DFT results

ordered Hf0.5Zr0.5N (No. 166), compare: structure | RPBE against the same structure | E − E_ref (RPBE, ref: lower-energy structure in the trial report) 33 meV/atom